Computed values

gaseous MnCp(C2Me2)(CO)⁻, quartet, anion of: (2-butyne)(carbonyl)(cyclopentadienyl)manganese by r2SCAN-D4//ωB97X-D3(BJ) (remark: a ground state's spin is unsure) → electronic energy of the doublet relative to the quartet -0.06 eV